DFT results

SCAN run on hcp cadmium, 4 GPa finished: density of states within about 0.2 eV of the Fermi level = 0.185 states/eV per atom, mean Fermi velocity = 15.04 10⁵ m/s
PW91 run on AlTa2Ge in Immm finished: density of states within about 0.2 eV of the Fermi level = 0.485 states/eV per atom, mean Fermi velocity = 5.310 10⁵ m/s
DFT-PBE run on TaAg in Cmmm, on the lattice of WAg finished: density of states within about 0.2 eV of the Fermi level = 0.673 states/eV per atom, mean Fermi velocity = 5.860 10⁵ m/s
DFT-PBEsol run on Co (cobalt) in I4/mmm finished: density of states within about 0.2 eV of the Fermi level = 1.354 states/eV per atom, mean Fermi velocity = 3.354 10⁵ m/s, spin polarisation near the Fermi level = -78.63 %, largest spin moment on one atom = 1.800 μB [experimental value: Co (P63/mmc): ordered moment = 1.72 μB (for Co, 0 K, neutron diffraction)]
SCAN run on Ni3PtGeSi3 in Pm finished: density of states within about 0.2 eV of the Fermi level = 0.270 states/eV per atom
DFT-r2SCAN run on CuZr in Cm finished: density of states within about 0.2 eV of the Fermi level = 0.881 states/eV per atom
LDA (VWN) run on CuTi3 in Pm-3n, constrained to the Ti3Au lattice (remark: doubtful: the average over energy may be far from the value at the Fermi level itself, and can even change the other way) finished: density of states within about 0.2 eV of the Fermi level = 1.406 states/eV per atom
DFT-PBE run on NbO2 (niobium dioxide) in P4_2/mnm, constrained to the VO2 lattice finished: density of states within about 0.2 eV of the Fermi level = 0.508 states/eV per atom
DFT-PBE run on CuZrSi2 in P4/nmm, under biaxial strain of -1% in the (001) plane finished: density of states within about 0.2 eV of the Fermi level = 0.374 states/eV per atom
DFT-PBEsol run on CoMnB2 in Pmn2_1 finished: density of states within about 0.2 eV of the Fermi level = 0.525 states/eV per atom, spin polarisation near the Fermi level = -45.73 %, largest spin moment on one atom = 1.613 μB
RPBE run on WNbS4, two-dimensional (2D) nanosheet, +3.6% equibiaxial in-plane strain finished: density of states within about 0.2 eV of the Fermi level = 0.407 states/eV per atom
revTPSS run on SnCdTe2 in R-3m, at 3 GPa finished: density of states within about 0.2 eV of the Fermi level = 0.259 states/eV per atom, mean Fermi velocity = 6.760 10⁵ m/s
DFT-PBE run on ReSeTe, two-dimensional (2D) nanosheet finished: density of states within about 0.2 eV of the Fermi level = 0.765 states/eV per atom
RPBE run on Hg6Mo in Fm-3m (remark: doubtful) finished: density of states within about 0.2 eV of the Fermi level = 0.346 states/eV per atom
vdW-DF-cx run on Au3InSb in P2/m, +1.5% uniaxial strain along [001] finished: density of states within about 0.2 eV of the Fermi level = 0.355 states/eV per atom
SCAN run on Mo3Ni in P2/m, constrained to the WMo3 lattice finished: density of states within about 0.2 eV of the Fermi level = 1.020 states/eV per atom, mean Fermi velocity = 3.077 10⁵ m/s
DFT-PBE run on Co5IrTa2 in Amm2 finished: density of states within about 0.2 eV of the Fermi level = 0.843 states/eV per atom
DFT (LDA) run on NiPt2Fe in P4/mmm, +0.75% [100]/[001] shear strain finished: density of states within about 0.2 eV of the Fermi level = 0.937 states/eV per atom, mean Fermi velocity = 3.317 10⁵ m/s, spin polarisation near the Fermi level = -52.56 %, largest spin moment on one atom = 2.991 μB, energy relative to the unstrained cell = 0.296 meV/atom, shear stress = 0.967 GPa
BLYP run on ordered Mo0.625W0.375 in Im-3m finished: density of states within about 0.2 eV of the Fermi level = 0.573 states/eV per atom
DFT-r2SCAN run on sederholmite (nickel selenide) finished: density of states within about 0.2 eV of the Fermi level = 0.629 states/eV per atom
AM05+SOC run on Zr5C2N3 in R-3m finished: density of states within about 0.2 eV of the Fermi level = 0.253 states/eV per atom
DFT-PBE run on Cd2Ge2SSeTe2 in Pmm2 finished: density of states within about 0.2 eV of the Fermi level = 0.025 states/eV per atom
TPSS run on Cu (copper) in Fm-3m finished: density of states within about 0.2 eV of the Fermi level = 0.293 states/eV per atom, mean Fermi velocity = 11.09 10⁵ m/s
DFT-PBEsol run on Ge7C in P3m1, +1.6% biaxial strain in the (0001) plane, other dimensions held (remark: doubtful: the k-mesh, or the interpolation on it, may be too coarse) finished: density of states within about 0.2 eV of the Fermi level = 0.113 states/eV per atom